{"formula": "Sc₂Co₃Cu₃Au", "sg": "Cm", "xc": "MACE-MPA-0 (machine-learned potential)", "remark": "doubtful: the cell and its end members may not have kept one structure", "Sc₂Co₃Cu₄–Sc₂Co₃Au₄ mixing energy (Fmmm endmembers as reference) [meV per atom]": -20.42}